Calculated properties

| formula | case | theory | remark | log10 of the reaction probability per collision from the gas (300 °C, if the layer doesn't block it) |
|---|---|---|---|---|
| HCOOH(ads) → CHOH(ads) + O(ads) on Mo(321) at a Cl precoverage of 7.2 nm⁻² | lateral cell area: 1.11 nm² | harmonic transition-state theory on r²SCAN+rVV10//rev-vdW-DF2 | the same calculation in rev-vdW-DF2 missed its lab check on clean surfaces' barriers; the layer rearranges into a higher form than its reference, and a lower one may exist; any barrier to entering the layer is left out | 0.0 |
| reaction Ru(CH2CHCHCH2)(PhEt)* → Ru(PhEt)* + CH2CHCHCH2* on Ru(0001) precovered with 5.0 O per nm² | 1.59 nm² cell, PhEt: ethylbenzene | harmonic transition-state theory on optB88-vdW//rev-vdW-DF2 | the same calculation in rev-vdW-DF2 missed its lab check on clean surfaces' barriers; the barrier may be far too high, as the path may not begin at the reactant's lowest pose; DFT didn't follow the whole path; may be too fast, as any rise to the separated fragments isn't counted | 0.0 |
| RhCl₃* → RhCl₂* + Cl* on Rh(111) precovered with 5.0 C₂H₅/nm² | lateral cell area: 1.01 nm² | harmonic transition-state theory on r²SCAN+rVV10//rev-vdW-DF2 | the same calculation in rev-vdW-DF2 missed its lab check on clean surfaces' barriers; no saddle, and the path may rise further; the slab's lower magnetic state isn't used; may be too fast, as any rise to the separated fragments isn't counted | 0.0 |